Relaxed structures from a DFT study of Fe on Ga's site at the Ga core of the 90° Shockley partial in GaSb (F-43m)

They can include metastable forms and reference structures, such as a clean host or a free molecule. Learned potentials proposed many of the starting structures, and made any amorphous part.

The defect in the dipole's cell (FeGa287Sb288, net moment 5 μB), relaxed in r2SCAN:
576
Lattice="21.2393 -21.3152 0.0118 23.7565 21.3152 -0.032 0 0 17.3492" pbc="T T T"
Sb 22.121 -18.207 0.014
Ga 24.597 -17.309 0.012
Sb 24.489 -14.653 0.008
Sb 16.975 -14.636 0.011
Ga 19.485 -13.749 0.014
Ga 26.956 -13.72 0.001
Sb 11.882 -11.094 0.022
Sb 19.445 -11.086 0.01
Sb 26.921 -11.078 -0.001
Ga 21.955 -10.206 0.007
Sb 29.427 -7.565 -0.005
Sb 21.986 -7.546 0.008
Ga 24.493 -6.656 0.003
Ga 31.918 -6.704 0.016
Ga 9.305 -6.616 0.018
Ga 16.984 -6.643 0.002
Sb 31.966 -4.053 0.015
Sb 9.215 -3.951 0.019
Sb 17.106 -3.982 -0.003
Sb 24.611 -3.995 0.003
Ga 4.147 -3.102 0.018
Ga 19.657 -3.106 0.001
Ga 27.121 -3.097 -0.006
Sb 20.011 -0.459 0.003
Ga 1.228 0.449 0.036
Sb 22.851 3.105 -0.002
Sb 38.351 3.064 0.006
Sb 15.493 3.266 -0.002
Ga 25.375 4.012 -0.003
Ga 40.847 4.019 -0.009
Ga 17.985 4.054 -0.008
Sb 33.097 6.606 0.024
Sb 18.063 6.687 0.006
Sb 25.498 6.669 -0.002
Ga 28.02 7.55 0.002
Ga 35.628 7.525 -0.005
Ga 20.547 7.566 -0.004
Sb 20.574 10.212 0.001
Sb 28.062 10.213 -0.001
Ga 15.608 11.044 0.024
Ga 23.06 11.109 -0.008
Ga 30.58 11.101 0.013
Sb 23.022 13.764 -0.01
Sb 30.556 13.77 -0.004
Ga 18.053 14.572 -0.015
Ga 25.514 14.657 -0.012
Sb 25.408 17.314 -0.019
Ga 20.402 18.182 -0.016
Sb 3.771 -0.447 0.1
Ga 8.599 0.427 0.078
Ga 33.073 3.912 0.07
Sb 15.583 13.681 0.066
Ga 34.466 -3.262 0.188
Ga 14.949 0.691 0.346
Sb 34.984 -0.683 0.695
Ga 12.661 0.678 1.342
Sb 37.623 -0.656 1.919
Sb 13.23 -3.857 2.005
Sb 11.912 3.19 2.017
Sb 30.628 -11.101 2.143
Ga 13.175 -6.546 2.096
Ga 15.858 -3.038 2.143
Sb 31.104 -0.498 2.122
Ga 26.278 0.461 2.093
Ga 42.511 0.472 2.14
Ga 7.032 4.054 2.122
Fe 14.316 4.116 2.145
Ga 9.419 7.587 2.095
Ga 24.12 18.193 2.148
Sb 18.389 -18.192 2.179
Ga 20.88 -17.293 2.183
Sb 20.753 -14.64 2.178
Sb 28.191 -14.623 2.152
Ga 15.658 -13.794 2.181
Ga 23.247 -13.756 2.174
Sb 15.652 -11.105 2.172
Sb 23.202 -11.1 2.171
Ga 33.127 -10.29 2.158
Ga 10.623 -10.16 2.194
Ga 18.177 -10.207 2.181
Ga 25.692 -10.204 2.171
Sb 33.114 -7.664 2.165
Sb 25.716 -7.552 2.17
Sb 10.635 -7.462 2.181
Sb 18.213 -7.533 2.188
Ga 20.742 -6.657 2.178
Ga 28.21 -6.674 2.161
Sb 5.455 -3.968 2.196
Sb 20.866 -3.994 2.184
Sb 28.303 -4.017 2.163
Ga 38.004 -3.271 2.168
Ga 30.797 -3.156 2.187
Ga 23.393 -3.093 2.168
Ga 7.963 -3.021 2.231
Sb 16.41 -0.421 2.248
Sb 23.728 -0.443 2.152
Ga 18.902 0.451 2.202
Sb 4.596 3.1 2.17
Sb 19.137 3.105 2.169
Sb 26.635 3.108 2.152
Ga 36.935 3.861 2.168
Ga 21.635 4.001 2.168
Ga 29.205 3.969 2.161
Sb 29.295 6.644 2.162
Sb 36.885 6.57 2.157
Sb 14.346 6.703 2.157
Sb 21.76 6.656 2.166
Ga 31.84 7.507 2.206
Ga 16.829 7.556 2.172
Ga 24.257 7.562 2.166
Sb 16.851 10.19 2.188
Sb 24.302 10.222 2.165
Sb 31.868 10.202 2.179
Ga 19.328 11.083 2.17
Ga 26.807 11.117 2.165
Sb 19.288 13.73 2.169
Sb 26.786 13.779 2.161
Ga 21.762 14.634 2.16
Ga 29.295 14.683 2.168
Sb 21.651 17.287 2.15
Sb 23.772 20.852 2.16
Ga 35.588 -6.817 2.276
Ga 5.084 0.456 2.251
Sb 34.287 3.01 2.292
Sb 35.561 -4.186 2.376
Sb 7.675 -0.358 2.416
Ga 33.549 0.444 2.611
Sb 12.674 -0.372 3.873
Ga 12.078 -2.968 4.226
Sb 41.227 -0.464 4.245
Ga 29.872 0.448 4.242
Ga 38.652 0.452 4.202
Ga 10.679 4.113 4.215
Sb 10.659 6.74 4.25
Sb 16.971 -14.65 4.343
Sb 24.482 -14.656 4.343
Ga 19.483 -13.761 4.344
Ga 26.96 -13.768 4.335
Sb 19.448 -11.1 4.342
Sb 26.908 -11.122 4.335
Ga 29.389 -10.254 4.318
Ga 14.394 -10.157 4.331
Ga 21.957 -10.215 4.34
Sb 21.99 -7.557 4.339
Sb 29.381 -7.622 4.329
Sb 14.412 -7.463 4.304
Ga 31.881 -6.851 4.333
Ga 24.492 -6.657 4.336
Sb 31.881 -4.234 4.33
Sb 24.609 -4.001 4.331
Ga 19.621 -3.083 4.349
Ga 27.113 -3.107 4.327
Sb 27.384 -0.452 4.303
Ga 1.248 0.459 4.329
Sb 15.417 3.092 4.264
Sb 22.864 3.106 4.331
Sb 38.319 3.096 4.32
Sb 8.211 3.225 4.321
Ga 17.906 3.976 4.336
Ga 25.391 4.008 4.323
Ga 40.843 4.005 4.308
Sb 18.029 6.632 4.336
Sb 25.513 6.672 4.327
Ga 20.517 7.529 4.332
Ga 35.629 7.51 4.336
Ga 13.138 7.593 4.32
Ga 28.037 7.563 4.326
Sb 13.121 10.217 4.337
Sb 20.558 10.182 4.333
Sb 28.087 10.236 4.327
Ga 23.043 11.092 4.334
Ga 30.61 11.146 4.337
Sb 23.01 13.748 4.33
Sb 30.62 13.835 4.329
Ga 18.054 14.595 4.347
Ga 25.5 14.641 4.326
Sb 25.385 17.297 4.319
Ga 20.409 18.2 4.314
Sb 22.129 -18.203 4.35
Ga 24.605 -17.305 4.351
Sb 11.882 -11.105 4.355
Ga 16.958 -6.605 4.353
Ga 9.388 -6.497 4.359
Sb 39.217 -4.072 4.362
Sb 17.047 -3.933 4.363
Sb 9.412 -3.787 4.36
Ga 4.114 -3.117 4.352
Sb 3.756 -0.458 4.352
Sb 19.989 -0.437 4.422
Ga 15.159 0.423 4.409
Ga 22.538 0.455 4.359
Sb 30.434 3.064 4.357
Sb 33.091 6.595 4.406
Ga 15.62 11.032 4.365
Sb 15.603 13.658 4.407
Ga 34.291 -3.29 4.542
Ga 33.056 3.899 4.467
Ga 8.793 0.658 4.689
Sb 33.802 -0.695 5.066
Ga 11.074 0.652 5.697
Sb 31.151 -0.67 6.262
Sb 37.665 -0.504 6.434
Ga 42.492 0.456 6.42
Sb 11.818 3.142 6.366
Ga 9.428 7.575 6.438
Sb 18.361 -18.204 6.514
Ga 20.859 -17.308 6.517
Sb 20.741 -14.651 6.517
Sb 28.189 -14.614 6.519
Ga 23.237 -13.768 6.514
Ga 15.705 -13.741 6.511
Sb 15.675 -11.071 6.495
Sb 23.191 -11.112 6.512
Sb 30.631 -11.104 6.485
Ga 33.118 -10.257 6.518
Ga 10.623 -10.167 6.523
Ga 18.198 -10.195 6.508
Ga 25.68 -10.22 6.501
Sb 25.697 -7.571 6.506
Sb 33.11 -7.63 6.528
Sb 10.634 -7.471 6.524
Sb 18.231 -7.533 6.503
Ga 20.755 -6.657 6.506
Ga 28.19 -6.711 6.5
Ga 13.169 -6.551 6.493
Sb 28.253 -4.067 6.503
Sb 5.428 -4.003 6.51
Sb 20.88 -4 6.501
Sb 13.215 -3.86 6.482
Ga 30.743 -3.271 6.479
Ga 37.962 -3.17 6.51
Ga 23.406 -3.099 6.502
Ga 7.923 -3.048 6.508
Sb 23.753 -0.452 6.515
Ga 26.26 0.479 6.494
Sb 4.599 3.114 6.509
Sb 19.122 3.089 6.506
Sb 26.615 3.122 6.503
Ga 14.31 3.991 6.465
Ga 21.633 3.988 6.497
Ga 29.166 4.007 6.496
Ga 37.04 3.99 6.527
Ga 7.047 4.067 6.518
Sb 14.329 6.644 6.476
Sb 21.753 6.648 6.5
Sb 29.279 6.67 6.505
Sb 36.951 6.659 6.503
Ga 16.814 7.519 6.506
Ga 24.256 7.546 6.496
Ga 31.816 7.546 6.542
Sb 16.841 10.161 6.531
Sb 24.299 10.206 6.498
Sb 31.859 10.227 6.516
Ga 19.323 11.056 6.502
Ga 26.804 11.097 6.497
Sb 19.298 13.702 6.5
Sb 26.774 13.758 6.493
Ga 21.761 14.642 6.496
Ga 29.28 14.654 6.491
Sb 21.655 17.3 6.488
Ga 24.127 18.206 6.488
Sb 23.8 20.868 6.464
Ga 35.596 -6.804 6.58
Sb 35.567 -4.173 6.649
Ga 15.811 -3.012 6.559
Sb 7.335 -0.434 6.612
Ga 18.676 0.449 6.583
Ga 4.856 0.452 6.558
Sb 34.52 3.063 6.636
Sb 16.075 -0.357 6.751
Ga 35.238 0.49 6.946
Sb 11.072 -0.411 8.205
Ga 30.137 0.451 8.544
Sb 14.445 -7.514 8.64
Ga 11.712 -3.003 8.554
Sb 27.551 -0.456 8.595
Sb 41.385 -0.467 8.627
Ga 38.902 0.437 8.554
Sb 30.471 3.093 8.636
Ga 10.687 4.087 8.556
Sb 10.648 6.713 8.605
Ga 13.133 7.552 8.64
Sb 22.122 -18.207 8.687
Ga 24.598 -17.309 8.685
Sb 24.489 -14.653 8.682
Sb 16.975 -14.636 8.686
Ga 19.485 -13.748 8.688
Ga 26.956 -13.72 8.675
Sb 11.881 -11.095 8.696
Sb 19.445 -11.086 8.685
Sb 26.921 -11.078 8.673
Ga 14.406 -10.192 8.669
Ga 21.955 -10.206 8.681
Ga 29.412 -10.209 8.653
Sb 29.427 -7.564 8.669
Sb 21.985 -7.546 8.682
Ga 24.493 -6.656 8.677
Ga 31.919 -6.705 8.689
Ga 9.303 -6.619 8.693
Ga 16.985 -6.648 8.677
Sb 31.966 -4.053 8.689
Sb 39.207 -4.102 8.655
Sb 9.213 -3.955 8.693
Sb 17.107 -3.989 8.672
Sb 24.611 -3.995 8.677
Ga 4.147 -3.102 8.693
Ga 19.657 -3.109 8.676
Ga 27.121 -3.097 8.668
Sb 20.012 -0.462 8.677
Ga 1.228 0.449 8.71
Ga 22.524 0.457 8.659
Sb 8.269 3.107 8.658
Sb 22.853 3.104 8.671
Sb 38.351 3.064 8.681
Sb 15.52 3.228 8.678
Ga 33.072 3.912 8.744
Ga 25.376 4.012 8.671
Ga 40.848 4.019 8.665
Ga 17.996 4.054 8.675
Sb 33.097 6.605 8.698
Sb 18.065 6.687 8.677
Sb 25.497 6.668 8.672
Ga 28.019 7.549 8.677
Ga 35.628 7.525 8.67
Ga 20.548 7.564 8.671
Sb 13.125 10.179 8.655
Sb 20.573 10.21 8.676
Sb 28.061 10.212 8.673
Ga 15.609 11.044 8.697
Ga 23.059 11.108 8.667
Ga 30.579 11.099 8.687
Sb 15.583 13.68 8.741
Sb 23.022 13.764 8.665
Sb 30.555 13.768 8.671
Ga 18.053 14.573 8.659
Ga 25.514 14.657 8.663
Sb 25.408 17.314 8.656
Ga 20.402 18.183 8.658
Sb 3.77 -0.447 8.774
Ga 8.6 0.429 8.752
Ga 34.466 -3.262 8.863
Ga 14.95 0.671 9.021
Sb 34.985 -0.682 9.37
Ga 12.66 0.66 10.017
Sb 37.623 -0.656 10.594
Sb 13.229 -3.86 10.678
Sb 11.878 3.152 10.696
Sb 28.19 -14.622 10.826
Ga 23.247 -13.756 10.848
Sb 15.652 -11.105 10.847
Sb 23.202 -11.1 10.845
Sb 30.626 -11.1 10.817
Ga 33.126 -10.289 10.831
Ga 25.692 -10.204 10.845
Sb 33.114 -7.663 10.838
Sb 25.716 -7.552 10.844
Ga 28.209 -6.673 10.836
Ga 13.175 -6.548 10.77
Sb 28.303 -4.017 10.837
Ga 38.004 -3.271 10.842
Ga 23.393 -3.093 10.843
Ga 15.859 -3.048 10.818
Sb 31.104 -0.499 10.796
Sb 23.73 -0.444 10.826
Ga 26.28 0.461 10.768
Ga 42.512 0.472 10.815
Sb 4.595 3.1 10.844
Sb 19.15 3.101 10.845
Sb 26.635 3.108 10.827
Ga 36.934 3.861 10.842
Ga 21.645 4.001 10.843
Ga 29.205 3.969 10.835
Ga 7.03 4.055 10.794
Ga 14.286 4.148 10.804
Sb 29.294 6.643 10.837
Sb 36.885 6.57 10.831
Sb 21.762 6.657 10.84
Sb 14.352 6.756 10.838
Ga 9.417 7.588 10.768
Ga 16.846 7.559 10.847
Ga 24.259 7.563 10.841
Sb 24.303 10.222 10.84
Ga 19.329 11.086 10.844
Ga 26.807 11.117 10.839
Sb 19.29 13.733 10.844
Sb 26.786 13.779 10.835
Ga 21.763 14.636 10.835
Ga 29.294 14.683 10.842
Sb 21.652 17.288 10.825
Ga 24.12 18.195 10.823
Sb 23.773 20.853 10.834
Sb 18.39 -18.191 10.854
Ga 20.881 -17.292 10.857
Sb 20.753 -14.64 10.852
Ga 15.658 -13.793 10.855
Ga 10.623 -10.161 10.869
Ga 18.177 -10.208 10.857
Sb 10.635 -7.463 10.855
Sb 18.213 -7.535 10.864
Ga 35.588 -6.817 10.95
Ga 20.742 -6.659 10.853
Sb 5.455 -3.967 10.87
Sb 20.867 -3.996 10.859
Ga 30.797 -3.157 10.861
Ga 7.963 -3.021 10.906
Sb 16.415 -0.434 10.922
Ga 18.906 0.445 10.877
Ga 5.083 0.457 10.925
Ga 31.839 7.507 10.88
Sb 16.854 10.191 10.862
Sb 31.868 10.202 10.854
Sb 34.287 3.01 10.967
Sb 35.56 -4.186 11.051
Sb 7.673 -0.358 11.089
Ga 33.549 0.445 11.286
Sb 12.671 -0.381 12.547
Ga 12.08 -2.975 12.902
Sb 41.227 -0.464 12.92
Ga 29.872 0.448 12.917
Ga 38.653 0.452 12.877
Sb 15.44 3.094 12.94
Ga 10.671 4.107 12.893
Sb 10.655 6.735 12.922
Sb 22.13 -18.203 13.025
Ga 24.606 -17.304 13.026
Sb 16.971 -14.65 13.018
Sb 24.482 -14.656 13.017
Ga 19.484 -13.761 13.019
Ga 26.959 -13.767 13.009
Sb 11.882 -11.105 13.03
Sb 19.448 -11.1 13.018
Sb 26.907 -11.122 13.009
Ga 29.389 -10.253 12.992
Ga 14.394 -10.157 13.006
Ga 21.957 -10.216 13.015
Sb 21.99 -7.557 13.014
Sb 29.381 -7.621 13.004
Sb 14.411 -7.463 12.979
Ga 31.882 -6.852 13.008
Ga 24.492 -6.657 13.011
Ga 16.959 -6.606 13.03
Ga 9.388 -6.497 13.033
Sb 31.881 -4.234 13.005
Sb 39.217 -4.072 13.037
Sb 24.61 -4.001 13.006
Sb 17.048 -3.934 13.041
Sb 9.413 -3.787 13.034
Ga 4.114 -3.116 13.026
Ga 19.623 -3.085 13.024
Ga 27.114 -3.107 13.002
Sb 3.756 -0.457 13.027
Sb 27.384 -0.452 12.978
Ga 1.248 0.459 13.003
Ga 22.542 0.455 13.034
Sb 22.868 3.105 13.008
Sb 30.433 3.064 13.032
Sb 38.319 3.096 12.995
Sb 8.205 3.226 12.997
Ga 17.924 3.984 13.006
Ga 25.393 4.008 12.999
Ga 40.844 4.005 12.982
Sb 18.034 6.637 13.014
Sb 25.514 6.672 13.002
Ga 20.522 7.531 13.007
Ga 35.629 7.509 13.011
Ga 13.128 7.6 13.005
Ga 28.037 7.563 13.001
Sb 13.118 10.222 13.012
Sb 20.559 10.183 13.007
Sb 28.087 10.236 13.002
Ga 15.619 11.03 13.04
Ga 23.044 11.093 13.008
Ga 30.61 11.146 13.012
Sb 23.01 13.749 13.004
Sb 30.62 13.834 13.003
Ga 18.053 14.595 13.021
Ga 25.5 14.642 13.001
Sb 25.385 17.297 12.993
Ga 20.409 18.2 12.989
Sb 19.994 -0.44 13.097
Ga 15.156 0.424 13.069
Ga 33.055 3.899 13.142
Sb 33.091 6.595 13.081
Sb 15.603 13.657 13.081
Ga 34.29 -3.29 13.216
Ga 8.788 0.659 13.363
Sb 33.802 -0.696 13.741
Ga 11.07 0.649 14.366
Sb 31.151 -0.67 14.937
Sb 11.819 3.137 15.041
Sb 37.665 -0.504 15.109
Ga 42.492 0.456 15.095
Ga 14.304 4.002 15.116
Ga 9.427 7.573 15.112
Sb 23.8 20.869 15.139
Sb 18.361 -18.204 15.188
Ga 20.859 -17.308 15.192
Sb 20.741 -14.652 15.193
Sb 28.188 -14.613 15.193
Ga 23.237 -13.768 15.19
Ga 15.705 -13.741 15.186
Sb 15.675 -11.071 15.17
Sb 23.191 -11.112 15.187
Sb 30.631 -11.105 15.159
Ga 33.118 -10.256 15.194
Ga 10.623 -10.166 15.198
Ga 18.197 -10.195 15.184
Ga 25.681 -10.221 15.176
Sb 25.698 -7.571 15.181
Sb 33.109 -7.629 15.205
Sb 10.635 -7.469 15.198
Sb 18.231 -7.533 15.18
Ga 20.756 -6.657 15.181
Ga 28.191 -6.711 15.175
Ga 13.17 -6.55 15.169
Sb 28.253 -4.067 15.178
Sb 5.429 -4.003 15.185
Sb 20.88 -4 15.177
Sb 13.218 -3.858 15.159
Ga 30.743 -3.272 15.154
Ga 37.962 -3.17 15.185
Ga 23.406 -3.099 15.177
Ga 7.923 -3.049 15.182
Ga 15.812 -3.001 15.233
Sb 23.753 -0.452 15.191
Ga 4.855 0.451 15.233
Ga 26.26 0.479 15.169
Sb 4.598 3.113 15.186
Sb 19.126 3.091 15.178
Sb 26.616 3.123 15.179
Ga 21.635 3.99 15.173
Ga 29.166 4.007 15.171
Ga 37.041 3.99 15.202
Ga 7.045 4.068 15.194
Sb 21.755 6.65 15.176
Sb 14.328 6.652 15.153
Sb 29.28 6.671 15.18
Sb 36.951 6.659 15.177
Ga 16.815 7.521 15.185
Ga 24.258 7.547 15.171
Ga 31.817 7.547 15.217
Sb 16.841 10.163 15.206
Sb 24.3 10.207 15.173
Sb 31.86 10.228 15.19
Ga 19.323 11.057 15.176
Ga 26.805 11.097 15.172
Sb 19.298 13.703 15.174
Sb 26.775 13.759 15.167
Ga 21.761 14.642 15.171
Ga 29.28 14.654 15.166
Sb 21.656 17.301 15.163
Ga 24.127 18.206 15.162
Ga 35.595 -6.804 15.254
Sb 35.567 -4.174 15.323
Sb 7.334 -0.434 15.287
Ga 18.68 0.451 15.255
Sb 34.52 3.063 15.311
Sb 16.078 -0.34 15.418
Ga 35.238 0.49 15.62
Sb 11.072 -0.404 16.878
Ga 11.715 -2.998 17.23
Ga 38.902 0.436 17.229
Ga 30.137 0.451 17.219
Ga 10.684 4.085 17.227
Ga 14.406 -10.191 17.344
Ga 29.413 -10.21 17.328
Sb 14.445 -7.513 17.316
Sb 39.207 -4.102 17.329
Sb 27.551 -0.456 17.271
Sb 41.385 -0.467 17.301
Ga 22.523 0.458 17.334
Sb 8.267 3.104 17.334
Sb 30.472 3.093 17.311
Sb 10.649 6.713 17.278
Ga 13.136 7.55 17.324
Sb 13.126 10.179 17.331
